DFT results

Compound; Symmetry; Theory; Result; experiment
ZnS; Pnma; r2SCAN+D4; mass per unit volume 3.94 g/cc; ZnS (phase not stated): density 4.04 g/cm³
AlIn4N5; Cmc2_1; r2SCAN+rVV10; "mass per unit volume 6.48 g/cc; energy relative to competing phases 19 meV per atom; E_coh 4.27 eV/atom"; -
Hf; Im-3m; r2SCAN; "mass per unit volume 13.38 g/cc; E_coh 6.15 eV/atom; DOS at the Fermi level 1.787 per eV per atom"; "density 12.61 g/cm³ (bcc, 2273 K); Hf (P63/mmc): cohesive energy 619 kJ/mol (0 K)"
CCdZr2; R-3m; PBEsol; "mass per unit volume 7.21 g/cc; energy relative to competing phases -38 meV per atom; DOS at the Fermi level 0.42 per eV per atom"; -
Cu3Ge2Li3Mg2Si; Imm2; r2SCAN+rVV10; "mass per unit volume 4.60 g/cc; energy relative to competing phases 60 meV per atom; E_coh 3.31 eV/atom; DOS at the Fermi level 0.24 per eV per atom"; -
Na8(NO3)6(O2); R-3; r2SCAN+rVV10; "mass per unit volume 2.13 g/cc; energy relative to competing phases 147 meV per atom; E_coh 3.70 eV/atom"; -
LaSe2Sr; P4/mmm; r2SCAN+rVV10; "mass per unit volume 5.51 g/cc; energy relative to competing phases 38 meV per atom; E_coh 5.17 eV/atom; DOS at the Fermi level 0.36 per eV per atom"; -
RbNbO3; R3m; r2SCAN; "mass per unit volume 5.48 g/cc; energy relative to competing phases 28 meV per atom; E_coh 5.84 eV/atom"; -
Al3H2N9Ti5; R3m; r2SCAN; "mass per unit volume 3.66 g/cc; energy relative to competing phases 54 meV per atom; E_coh 5.86 eV/atom; DOS at the Fermi level 0.26 per eV per atom"; -
NaNpO4; Cmmm; r2SCAN+U; "mass per unit volume 6.30 g/cc; energy relative to competing phases 96 meV per atom"; -
CdMg2Sb6Sr3Zn3; P31m; r2SCAN; "mass per unit volume 5.18 g/cc; energy relative to competing phases 13 meV per atom; E_coh 2.68 eV/atom"; -
BeTe; F-43m; r2SCAN; "mass per unit volume 5.01 g/cc; energy relative to competing phases -465 meV per atom; E_coh 3.50 eV/atom"; density 5.09 g/cm³ (zincblende, calculated density), cohesive energy 661 kJ/mol (heats of formation)
BeGaNi2; Fm-3m; r2SCAN; "mass per unit volume 7.78 g/cc; energy relative to competing phases 60 meV per atom; E_coh 4.36 eV/atom; DOS at the Fermi level 0.51 per eV per atom"; -
Pm3S4; I-42d; r2SCAN+rVV10; "mass per unit volume 6.06 g/cc; energy relative to competing phases 31 meV per atom; DOS at the Fermi level 0.48 per eV per atom"; -
BeO; Pnma; r2SCAN+rVV10; "mass per unit volume 2.95 g/cc; energy relative to competing phases 54 meV per atom; E_coh 6.34 eV/atom"; BeO (P63mc): density 3 g/cm³ (fiber), cohesive energy 1183.1 kJ/mol (298 K, enthalpy of atomisation at 298.15 K)
As4CuGaSi2; I-42m; r2SCAN; "mass per unit volume 4.82 g/cc; energy relative to competing phases 30 meV per atom; E_coh 3.61 eV/atom"; -
BBe6; R-3; r2SCAN; "mass per unit volume 2.01 g/cc; energy relative to competing phases 299 meV per atom; E_coh 3.86 eV/atom; DOS at the Fermi level 0.18 per eV per atom"; -
B2CHf2; P6_3/mmc; r2SCAN; "mass per unit volume 11.85 g/cc; energy relative to competing phases 45 meV per atom; E_coh 7.61 eV/atom; DOS at the Fermi level 0.09 per eV per atom"; -
I3Li6TaTe4; R3; r2SCAN; "mass per unit volume 4.05 g/cc; energy relative to competing phases 51 meV per atom; E_coh 3.19 eV/atom"; -
F2O; Imm2; r2SCAN+rVV10; "mass per unit volume 2.14 g/cc; energy relative to competing phases 90 meV per atom; E_coh 1.52 eV/atom"; -
Al2AuCs3Fe2H12; P-1; r2SCAN+rVV10; "mass per unit volume 3.93 g/cc; energy relative to competing phases 34 meV per atom; E_coh 2.80 eV/atom"; -
S2SnW; P6_3/mmc; r2SCAN+rVV10; "mass per unit volume 7.41 g/cc; energy relative to competing phases 174 meV per atom; E_coh 5.02 eV/atom; DOS at the Fermi level 0.43 per eV per atom"; -
K2Mo3O12Re; R-3m; r2SCAN; "mass per unit volume 5.44 g/cc; energy relative to competing phases 41 meV per atom; E_coh 5.42 eV/atom; DOS at the Fermi level 0.13 per eV per atom"; -
Ti2Ge; I4/mmm; r2SCAN; "mass per unit volume 5.72 g/cc; E_coh 5.06 eV/atom; DOS at the Fermi level 0.68 per eV per atom"; -